Simulation summary

We ran DFT-HSE06 on O hopping along Si⁰-Si¹⁺-O at a Si(110)/SiO2 interface, model G (entry 50: Si-Si 2.38 Å, Si-O-Si 150°) at +1.0% strain and found that its defect formation energy relative to the atom in c-Si is -0.92 eV.
We ran DFT-HSE06 on P hopping along Ge(for Si¹⁺)-O-Si⁴⁺ at a Si(111)/SiO2 interface, model A (across 35: Si-O-Si 151°) and found that its defect formation energy relative to the atom in c-Si is 1.67 eV.
We ran DFT-HSE06 on the elementary Si diffusion step via B-Si(3+)-O in Si(001)/SiO₂ interface structure A with substitutional B at the Si(0) position (entry 25, 2.34 Å Si-Si bond, 140° Si-O-Si angle) and found that its defect formation energy relative to the atom in c-Si is 2.76 eV, its energy change ΔE of the diffusion jump is -0.740 eV and its activation energy for migration is 0.96 eV.
When the Si⁰–Sn–O diffusion pathway of P, with Sn substituted for Si²⁺, in Si(001)/SiO₂ interface model A (entry 32: Si–Si distance 2.36 Å, Si–O–Si angle 142°) is calculated with DFT-HSE06, the defect formation energy relative to the atom in c-Si is 0.67 eV.
When the P atom jumping along the Si³⁺–O–Si³⁺ linkage with a 150° bond angle at site 29 of Si(110)/SiO₂ interface model A is calculated with r2SCAN (VASP, on a learned potential's structure), the defect formation energy relative to the atom in c-Si is 3.81 eV.
When As migration along O–Si⁴⁺–O at the Si(111)/SiO₂ interface (model A, site 8, Si–O–Si angles 131° and 117°) is calculated with DFT-HSE06, the defect formation energy relative to the atom in c-Si is 3.77 eV, the energy change ΔE of the diffusion jump is -0.550 eV and the activation energy for migration is 0.14 eV.
When Sb hopping along Si³⁺-O-Si⁴⁺ at a Si(110)/SiO2 interface, model A (across 6: Si-O-Si 131°) is calculated with DFT-HSE06, the defect formation energy relative to the atom in c-Si is 2.91 eV, the energy change ΔE of the diffusion jump is 0.400 eV and the activation energy for migration is 0.61 eV.
When germanium diffusion via O–Si⁴⁺–O around site 9 in SiO₂/Si(110) interface model D (∠Si–O–Si = 127° and 125°) is calculated with DFT-HSE06, the defect formation energy relative to the atom in c-Si is 4.31 eV, the energy change ΔE of the diffusion jump is -1.12 eV and the activation energy for migration is 1.16 eV.